Computed values

With DFT-PBEsol, we obtain for the (0001) surface plane of hexagonal Ag3Sn (space group #194) (9.5 Å film) (remark: doubtful) a work function of 4.44 eV.